the gas-phase reaction MoO2(acac)2 + SiH(NH2)3 → MoH(O)(OSi(NH2)3)(acac)2, second reactant: a molecular model of a hydride on nitride; surface modeled: silicon nitride; acac: acetylacetonate; PW6B95-D3(BJ)//ωB97X-D3(BJ) (remark: not checked against measurements); activation enthalpy ΔH‡ at 298 K for the singlet pathway from isolated reactants: 73.5 kJ mol⁻¹